Simulation summary

At the GGA-PBEsol level, FePb₂TaO₆ in C2/m shows a net magnetic moment of 0.50 μB/atom.

According to DFT-LDA, EuCdZnP₂ in P3m1 has a net magnetic moment of 1.40 μB/atom.

According to PBE+U, K₂V₉O₁₉ in C2/m has a net magnetic moment of 0.30 μB/atom.

According to GGA-PBEsol, a free-standing 2D crystal of CdNiTiTe₄ (+1% biaxial strain in its plane) has a net magnetic moment of 0.01 μB/atom.